{"compound": "Ga3AlO6", "space_group": "R-3, rhombohedral", "method": "r²SCANh", "heat of formation [eV per atom]": -2.40}
{"compound": "ScPdIn", "space_group": "P-62m, hexagonal", "method": "r²SCAN", "heat of formation [eV per atom]": -0.81}